Relaxed structures from a DFT study of In on P's site at the P core of the 30° Shockley partial in InP (F-43m)

They can include metastable forms and reference structures, such as a clean host or a free molecule. Learned potentials proposed many of the starting structures, and made any amorphous part.

The defect in the dipole's cell (In289P287), relaxed in r2SCAN:
576
Lattice="22.3452 -20.4671 0.9988 21.172 20.4671 -0.9253 0 0 16.707" pbc="T T T"
P 13.01 9.812 -0.407
In 27.548 7.202 -0.256
P 27.51 9.756 -0.255
In 15.441 10.644 -0.275
In 29.909 10.621 -0.347
P 17.893 6.387 -0.227
P 25.138 6.363 -0.194
In 20.312 7.224 -0.192
P 20.285 9.781 -0.205
In 22.699 10.624 -0.201
P 15.472 13.204 -0.246
P 22.703 13.184 -0.158
In 17.898 14.047 -0.168
In 25.113 14.026 -0.192
In 25.213 3.81 -0.135
P 17.976 16.604 -0.072
P 25.154 16.591 -0.102
In 22.926 0.41 0.022
In 20.401 17.467 -0.048
In 15.752 0.427 0.053
In 27.992 -2.976 0.234
P 13.367 -0.437 0.163
In 13.47 -3.015 0.286
P 30.529 -7.213 0.39
P 32.978 -3.732 0.369
In 11.183 -6.583 0.453
In 32.951 -6.309 0.483
P 11.175 -4.082 0.47
P 8.738 -7.31 0.618
In 6.398 -3.057 0.773
In 35.421 -2.923 0.851
P 6.704 -0.471 0.933
In 4.254 0.442 1.036
P 42.986 -0.442 1.113
In 40.588 0.427 1.174
P 35.629 -0.394 1.284
P 4.45 2.995 1.253
In 6.871 3.879 1.282
In 9.728 -0.706 1.373
P 6.932 6.427 1.417
In 35.932 3.878 1.52
P 35.975 6.428 1.557
In 9.371 7.239 1.61
P 11.907 3.091 1.721
P 33.527 3.12 1.691
In 31.147 7.272 1.702
P 31.129 9.816 1.729
In 11.801 10.694 1.664
In 14.347 3.889 1.848
P 14.261 6.437 1.764
P 28.761 6.375 1.828
P 16.664 9.809 1.826
In 26.29 10.576 1.841
In 28.824 3.817 1.889
P 21.512 6.364 1.905
In 23.925 7.2 1.895
In 16.688 7.256 1.851
P 23.882 9.752 1.886
In 19.085 10.643 1.883
P 26.262 13.121 1.885
P 19.1 13.2 1.924
In 21.515 14.046 1.941
P 31.265 -0.451 1.977
P 19.17 2.971 1.952
P 26.423 2.965 1.957
In 21.585 3.811 1.968
P 21.579 16.605 2.037
In 23.993 17.461 2.01
P 24.166 -0.443 2.106
In 19.315 0.421 2.124
In 26.568 0.412 2.07
P 16.91 -0.43 2.172
In 12.111 0.608 2.177
P 19.546 -17.481 2.301
In 21.952 -16.62 2.256
P 22.014 -14.062 2.337
In 24.427 -13.207 2.345
In 21.989 -6.392 2.336
P 21.92 -3.837 2.257
In 17.071 -2.985 2.288
In 24.333 -2.992 2.267
In 33.513 0.655 2.333
In 17.202 -13.193 2.397
P 17.201 -10.639 2.421
P 24.448 -10.649 2.372
In 19.607 -9.793 2.373
In 26.865 -9.795 2.417
P 19.578 -7.237 2.351
P 26.855 -7.238 2.383
In 14.734 -6.399 2.435
P 14.674 -3.84 2.382
P 29.231 -3.831 2.355
In 31.652 -2.946 2.394
In 29.277 -6.386 2.459
In 9.849 -3.184 2.51
P 31.731 -10.658 2.56
In 12.373 -9.833 2.558
P 12.348 -7.286 2.59
P 34.167 -7.201 2.6
In 7.497 -6.554 2.728
In 36.604 -6.389 2.83
P 7.484 -4.033 2.824
P 36.665 -3.832 2.922
In 39.114 -3.005 3.021
P 3.046 -0.442 3.097
In 7.766 0.638 3.09
P 39.385 -0.457 3.24
In 0.638 0.435 3.152
In 36.99 0.372 3.353
P 8.119 3.11 3.431
P 37.109 2.954 3.571
P 10.586 6.38 3.741
In 34.777 7.257 3.661
In 10.615 3.813 3.779
In 32.382 3.978 3.806
P 32.347 6.505 3.795
In 13.014 7.249 3.839
P 13.012 9.817 3.775
In 29.927 10.62 3.839
In 27.554 7.218 3.92
P 27.519 9.771 3.922
In 15.44 10.654 3.905
P 15.461 13.214 3.932
P 15.52 2.974 3.971
P 30.036 2.963 3.964
In 17.949 3.816 4.029
In 25.212 3.813 4.038
P 17.885 6.375 3.952
P 25.146 6.368 3.98
In 20.305 7.218 3.989
P 20.282 9.777 3.974
In 22.697 10.623 3.98
P 22.706 13.184 4.022
In 17.888 14.049 4.014
In 25.117 14.03 3.988
In 30.122 0.386 4.105
P 22.807 2.965 4.062
P 17.953 16.606 4.117
P 25.167 16.597 4.084
In 20.373 17.469 4.132
P 27.729 -0.45 4.195
P 20.564 -0.44 4.195
In 15.619 0.418 4.218
In 22.96 0.414 4.183
P 23.156 -17.474 4.34
In 25.574 -16.614 4.35
In 20.704 -2.991 4.337
P 13.16 -0.422 4.321
In 18.326 -16.629 4.397
P 25.64 -14.055 4.435
In 20.8 -13.209 4.43
P 23.206 -7.241 4.431
In 18.368 -6.395 4.44
P 18.302 -3.841 4.365
P 25.559 -3.842 4.375
In 13.425 -2.987 4.441
In 27.98 -2.99 4.418
P 18.395 -14.067 4.471
In 28.057 -13.189 4.504
P 20.814 -10.649 4.458
P 28.092 -10.63 4.518
In 15.997 -9.799 4.519
In 23.227 -9.798 4.456
P 15.966 -7.247 4.503
In 25.624 -6.396 4.46
P 32.992 -3.72 4.543
P 13.603 -10.668 4.613
In 30.52 -9.777 4.63
P 30.533 -7.207 4.568
In 11.114 -6.404 4.668
In 32.955 -6.301 4.66
P 11.035 -3.833 4.677
P 8.732 -7.301 4.809
In 6.415 -3.055 4.918
In 35.46 -2.966 5.022
P 6.686 -0.467 5.091
In 33.596 0.647 5.131
In 4.258 0.437 5.19
P 42.916 -0.438 5.283
In 40.517 0.429 5.368
P 4.448 2.993 5.437
P 35.846 -0.47 5.485
In 6.862 3.894 5.537
P 6.926 6.441 5.611
In 35.959 3.885 5.675
P 35.984 6.431 5.734
In 9.364 7.25 5.804
In 11.798 10.696 5.843
P 11.838 2.901 5.929
P 33.57 3.097 5.862
P 14.23 6.371 5.946
In 31.143 7.276 5.906
P 31.133 9.817 5.92
In 14.272 3.806 6.034
In 28.814 3.821 6.032
P 28.757 6.379 6.003
In 16.659 7.222 6.027
P 16.648 9.782 6
In 26.311 10.608 6.018
P 19.187 2.974 6.126
P 26.415 2.965 6.131
In 21.599 3.818 6.144
P 21.525 6.373 6.08
In 23.937 7.214 6.068
P 23.901 9.77 6.063
In 19.071 10.626 6.059
P 19.091 13.185 6.097
P 26.297 13.163 6.066
In 21.505 14.04 6.115
P 31.468 -0.38 6.181
P 21.563 16.599 6.206
In 23.97 17.469 6.179
P 16.948 -0.436 6.26
P 24.141 -0.446 6.295
In 19.347 0.422 6.257
In 26.533 0.413 6.269
In 21.934 -16.615 6.431
P 21.917 -3.839 6.439
In 17.081 -2.99 6.438
In 24.33 -2.994 6.447
P 19.526 -17.479 6.476
P 22.007 -14.056 6.513
In 24.42 -13.197 6.521
P 24.448 -10.639 6.547
P 19.578 -7.238 6.532
In 21.988 -6.393 6.515
P 14.687 -3.853 6.499
P 29.257 -3.807 6.53
In 12.087 0.397 6.535
In 17.21 -13.192 6.571
P 17.205 -10.638 6.601
In 19.61 -9.793 6.551
In 26.867 -9.785 6.599
P 26.863 -7.226 6.561
In 14.75 -6.411 6.59
In 29.288 -6.367 6.636
In 31.682 -2.902 6.571
P 31.728 -10.651 6.742
In 12.381 -9.852 6.7
P 12.366 -7.309 6.692
P 34.163 -7.201 6.779
In 7.527 -6.469 6.908
In 9.926 -3.124 6.892
In 36.599 -6.392 7.021
P 7.524 -3.918 7.013
P 36.651 -3.837 7.13
In 39.09 -2.989 7.21
P 2.987 -0.434 7.229
In 0.598 0.441 7.295
In 7.677 0.457 7.283
P 39.325 -0.439 7.456
In 36.93 0.451 7.604
P 8.091 2.977 7.604
P 9.925 -0.643 7.736
P 37.109 3.004 7.76
In 34.77 7.256 7.837
In 10.565 3.761 7.949
P 10.574 6.34 7.911
P 13.005 9.801 7.949
In 32.37 3.888 7.956
P 32.359 6.44 7.964
In 12.998 7.229 8.012
In 29.912 10.629 8.014
P 15.553 2.979 8.139
P 29.999 2.995 8.131
P 17.894 6.39 8.126
In 27.551 7.21 8.099
P 20.284 9.782 8.149
P 27.515 9.766 8.099
In 15.435 10.636 8.081
P 15.465 13.197 8.108
In 30.174 0.45 8.212
P 22.81 2.966 8.243
In 17.968 3.838 8.196
In 25.217 3.815 8.218
P 25.143 6.369 8.159
In 20.314 7.226 8.163
In 22.699 10.624 8.154
P 22.698 13.181 8.197
In 17.889 14.043 8.188
In 25.106 14.027 8.163
P 27.777 -0.433 8.344
P 17.959 16.6 8.283
P 25.129 16.584 8.252
In 20.379 17.468 8.309
P 20.532 -0.433 8.378
In 15.852 0.442 8.372
In 22.936 0.413 8.37
P 23.138 -17.471 8.512
In 25.555 -16.603 8.52
P 18.288 -3.835 8.539
In 20.694 -2.985 8.513
P 13.516 -0.484 8.457
In 18.336 -16.617 8.581
P 25.631 -14.047 8.61
In 20.802 -13.202 8.609
P 20.818 -10.644 8.637
In 23.23 -9.793 8.634
P 23.211 -7.236 8.609
In 18.361 -6.392 8.617
In 25.628 -6.387 8.636
P 25.569 -3.832 8.55
In 13.545 -3.043 8.624
In 27.99 -2.975 8.588
P 18.397 -14.057 8.651
In 28.05 -13.187 8.695
P 28.087 -10.628 8.701
In 15.988 -9.801 8.696
P 15.957 -7.244 8.68
P 30.528 -7.207 8.748
P 32.979 -3.73 8.724
P 13.587 -10.659 8.79
In 30.515 -9.776 8.811
In 11.18 -6.586 8.821
In 32.951 -6.307 8.84
P 11.227 -4.068 8.822
P 8.739 -7.295 8.976
In 6.346 -3.017 9.106
In 35.423 -2.922 9.207
P 6.385 -0.451 9.254
In 4.058 0.475 9.374
P 42.948 -0.44 9.463
In 40.559 0.428 9.527
P 35.64 -0.394 9.641
P 4.41 3.009 9.614
In 6.862 3.842 9.686
P 6.922 6.4 9.785
In 35.936 3.873 9.873
P 35.979 6.422 9.91
P 9.981 -0.653 9.983
P 33.53 3.116 10.045
In 9.359 7.225 9.973
In 11.795 10.686 10.019
P 11.895 2.928 10.067
P 14.245 6.389 10.116
In 31.148 7.272 10.056
P 31.134 9.817 10.084
In 14.307 3.832 10.197
In 28.825 3.818 10.243
P 28.763 6.378 10.182
In 16.671 7.233 10.205
In 23.938 7.22 10.248
P 16.654 9.79 10.179
P 23.905 9.776 10.239
In 19.075 10.633 10.237
In 26.315 10.618 10.195
P 26.309 13.175 10.233
P 31.268 -0.45 10.332
P 19.185 2.978 10.303
P 26.424 2.967 10.312
In 21.597 3.823 10.32
P 21.526 6.377 10.257
P 19.091 13.191 10.277
In 21.506 14.041 10.294
In 26.565 0.414 10.425
P 21.561 16.599 10.389
In 23.97 17.463 10.362
P 16.961 -0.43 10.51
P 24.161 -0.439 10.463
In 12.25 0.411 10.459
In 19.354 0.427 10.474
In 21.933 -16.612 10.611
P 21.917 -3.834 10.612
In 17.104 -2.985 10.636
In 24.331 -2.989 10.621
P 19.53 -17.48 10.655
P 22.004 -14.055 10.692
In 24.416 -13.199 10.702
P 24.442 -10.641 10.727
In 19.609 -9.791 10.728
P 19.578 -7.235 10.707
P 26.851 -7.231 10.74
In 21.989 -6.389 10.69
P 14.716 -3.86 10.731
P 29.229 -3.827 10.71
In 31.652 -2.945 10.749
In 33.519 0.651 10.689
In 17.205 -13.194 10.751
P 17.203 -10.638 10.777
In 26.858 -9.787 10.778
In 14.759 -6.417 10.783
In 29.274 -6.381 10.815
In 9.97 -3.13 10.807
P 31.726 -10.669 10.915
In 12.384 -9.854 10.904
P 12.374 -7.311 10.927
P 34.164 -7.208 10.955
In 7.538 -6.447 11.075
P 7.563 -3.893 11.139
In 36.6 -6.393 11.185
In 7.832 0.423 11.167
P 36.663 -3.835 11.279
In 39.11 -3.005 11.381
P 2.942 -0.442 11.458
In 0.567 0.441 11.52
P 39.391 -0.458 11.611
In 36.996 0.371 11.717
P 8.148 2.927 11.744
P 37.108 2.954 11.93
In 34.781 7.25 12.014
In 10.604 3.744 12.095
P 10.586 6.327 12.077
P 32.35 6.503 12.147
P 13.008 9.8 12.125
In 32.384 3.976 12.159
In 13.005 7.228 12.185
In 29.926 10.641 12.184
P 15.534 2.977 12.319
P 30.037 2.963 12.318
P 17.891 6.381 12.304
P 25.149 6.374 12.334
In 20.311 7.224 12.34
In 27.556 7.226 12.272
P 20.288 9.782 12.325
P 27.523 9.781 12.274
In 15.435 10.645 12.257
In 22.702 10.629 12.331
P 15.46 13.207 12.285
In 25.125 14.039 12.335
P 22.809 2.969 12.417
In 17.957 3.824 12.376
In 25.213 3.818 12.392
P 22.715 13.189 12.37
In 17.886 14.046 12.369
P 25.187 16.602 12.415
P 27.728 -0.448 12.55
In 22.958 0.417 12.545
In 30.122 0.386 12.459
P 17.955 16.604 12.475
In 20.377 17.468 12.492
P 13.286 -0.45 12.641
P 20.559 -0.434 12.568
In 15.696 0.429 12.56
P 23.132 -17.47 12.694
In 25.548 -16.6 12.703
P 18.303 -3.835 12.732
P 25.556 -3.838 12.73
In 20.707 -2.986 12.697
In 18.323 -16.628 12.756
P 18.392 -14.065 12.829
P 25.629 -14.044 12.792
In 20.798 -13.207 12.79
P 20.811 -10.647 12.817
In 23.223 -9.796 12.814
P 23.202 -7.239 12.788
In 18.371 -6.391 12.799
In 25.62 -6.391 12.817
In 13.486 -3.007 12.8
In 27.977 -2.988 12.773
In 28.052 -13.194 12.86
P 28.089 -10.633 12.872
In 16 -9.798 12.877
P 15.969 -7.243 12.869
P 30.531 -7.208 12.92
P 32.991 -3.722 12.897
P 13.61 -10.677 12.964
In 30.516 -9.779 12.982
In 11.136 -6.427 12.986
In 32.953 -6.303 13.013
P 11.096 -3.858 12.968
P 8.737 -7.275 13.15
In 6.427 -3.009 13.267
P 6.652 -0.441 13.307
In 35.46 -2.967 13.378
In 4.252 0.441 13.477
In 33.599 0.647 13.488
P 42.926 -0.44 13.683
In 40.526 0.426 13.746
P 35.848 -0.471 13.845
P 4.449 2.991 13.768
In 6.889 3.833 13.817
P 6.936 6.394 13.939
In 35.958 3.887 14.034
P 35.983 6.434 14.094
In 9.366 7.231 14.131
P 33.57 3.097 14.217
In 11.797 10.69 14.191
P 11.869 2.926 14.256
P 14.241 6.385 14.295
In 31.141 7.28 14.253
P 31.131 9.82 14.262
In 14.29 3.824 14.38
In 28.813 3.822 14.384
P 21.524 6.372 14.433
P 28.756 6.38 14.353
In 16.668 7.231 14.38
In 23.936 7.214 14.422
P 16.655 9.79 14.352
P 23.901 9.77 14.415
In 19.077 10.633 14.411
In 26.31 10.608 14.373
P 19.102 13.191 14.449
P 26.298 13.163 14.415
P 31.469 -0.38 14.534
P 19.183 2.975 14.479
P 26.414 2.966 14.484
In 21.596 3.817 14.498
In 21.517 14.046 14.465
In 24.009 17.469 14.522
In 19.328 0.423 14.633
In 26.531 0.413 14.624
P 21.592 16.607 14.556
P 16.923 -0.427 14.657
P 24.138 -0.444 14.654
P 19.525 -17.48 14.835
In 21.932 -16.617 14.793
P 21.915 -3.837 14.8
In 17.078 -2.982 14.806
In 24.327 -2.993 14.805
In 12.141 0.419 14.763
P 22.006 -14.058 14.872
In 17.208 -13.189 14.929
In 24.418 -13.198 14.883
P 24.447 -10.64 14.904
In 19.608 -9.79 14.91
In 26.865 -9.784 14.95
P 19.575 -7.235 14.892
P 26.862 -7.226 14.913
In 21.986 -6.391 14.873
P 14.682 -3.84 14.895
P 29.256 -3.808 14.882
In 31.68 -2.902 14.923
P 17.202 -10.635 14.962
In 12.383 -9.856 15.046
P 12.367 -7.316 15.029
In 14.744 -6.401 14.954
In 29.287 -6.368 14.989
P 31.729 -10.665 15.085
P 34.163 -7.205 15.13
In 9.952 -3.168 15.156
In 7.528 -6.467 15.262
P 7.535 -3.92 15.346
In 36.599 -6.394 15.373
In 7.73 0.475 15.441
P 36.653 -3.839 15.484
P 9.97 -0.655 15.525
In 39.093 -2.991 15.567
P 3.104 -0.436 15.604
In 0.682 0.428 15.674
P 39.326 -0.441 15.825
P 8.11 2.979 15.93
In 36.932 0.452 15.964
P 37.11 3.005 16.118
P 10.58 6.358 16.249
In 34.764 7.267 16.194
In 10.579 3.783 16.265
In 32.368 3.892 16.308
P 32.355 6.444 16.315
In 13.006 7.242 16.358
P 15.541 2.977 16.496
P 29.999 2.996 16.483
In 17.959 3.83 16.549
In 30.174 0.45 16.564
P 22.804 2.963 16.598
P 20.519 -0.435 16.745
P 27.779 -0.434 16.696
P 23.16 -17.478 16.863
In 18.339 -16.618 16.94
In 25.578 -16.619 16.862
P 18.278 -3.831 16.906
P 25.571 -3.834 16.904
In 20.686 -2.987 16.874
P 18.398 -14.059 17.007
P 25.642 -14.06 16.962
In 20.803 -13.204 16.967
In 28.062 -13.199 17.017
P 20.819 -10.646 16.992
P 28.092 -10.638 17.043
In 23.23 -9.795 16.99
P 15.945 -7.236 17.045
P 23.212 -7.238 16.963
In 18.352 -6.388 16.976
In 25.629 -6.389 16.99
P 13.577 -10.646 17.15
In 15.981 -9.793 17.054
In 30.519 -9.783 17.155
